Calculated properties

According to r2SCAN meta-GGA, substitutional Ge on the Sb site (site 1 of 3) in BiSb3S6 [No. 11] (1-in-12 replacement) has a lattice constant a of 11.58 Å, a lattice constant b of 3.869 Å, a lattice constant c of 11.80 Å, a mean distance from the doped site to its 3 nearest neighbours of 2.448 Å and a change in volume per atom of -0.324 %. According to HISS, the (001) surface of Y2GaTe [Cmcm] (6.2 Å film) has a density of states within about 0.2 eV of the Fermi level of 0.952 states/eV per atom. According to r2SCAN meta-GGA, a neutral missing Mo atom (site 3 of 3) in TaMo3Se6Te2 [No. 1] (24 atoms per supercell) has a density of states within about 0.4 eV of the Fermi level of 0.458 states/eV per atom. At the HISS level, the (110) face of AgZnGa [No. 107] (12.2 Å thick film) shows a density of states within about 0.2 eV of the Fermi level of 0.243 states/eV per atom. At the HSEsol level, the (11-20) surface of VTlF2 [R-3m] (9.8 Å film) (remark: doubtful: this k-mesh is coarse for a metal) shows a work function of 2.60 eV. According to r2SCAN meta-GGA, W2Nb2V3CrC6 [Pm] has a density of 9.263 g/cm³, a mean distance to the nearest neighbour of 2.066 Å, a lattice constant a of 5.164 Å, a lattice constant b of 2.977 Å, a lattice constant c of 9.824 Å and a β of the conventional cell of 99.71 °. At the GGA-PBEsol level, substitutional Au on the Pt site (next to 4 Mn, 6 Ni and 2 Pt) in MnFePt2Ni4 [No. 25] (1-in-8 replacement) shows a density of states within about 0.4 eV of the Fermi level of 0.771 states/eV per atom, a spin polarisation near the Fermi level of -19.51 %, a net spin moment of the cell of 38.58 μB and a largest spin moment on one atom of 3.509 μB. At the GGA-PBEsol level, substitutional N on the O site in RbAgO2 [No. 15] (1-in-16 replacement) shows a net spin moment of the cell of 1 μB and a largest spin moment on one atom of 0.677 μB. According to GGA-PBEsol, the (010) face of RbSnCl3 [No. 38] (11.4 Å thick film) (remark: doubtful: the cells may differ in a second way, such as a distortion that only some of them made, so their differences needn't come from the stated change) has a surface energy of 0.05 J/m2. According to SevenNet-l3i5 (machine-learned potential), Cu4Bi4Hf2O8SeS3 [No. 38] has a volume of 14.8 Å³/atom. According to r2SCAN meta-GGA, a neutral missing S atom (site 5 of 6) in ordered Cd0.625Zn0.375S0.75Te0.25 [No. 160] (48 atoms per supercell) has a net spin moment of the cell of 0.000 μB and a largest spin moment on one atom of 0.000 μB. At the N12 level, substitutional Cd on the Al site (site 6 of 8) in ordered AlAs0.125Sb0.875 [No. 156] (1-in-32 replacement) (remark: doubtful: the moment doesn't fit the electron count, so bands are partly filled on this k-mesh) shows a net spin moment of the cell of 0.550 μB and a largest spin moment on one atom of 0.051 μB.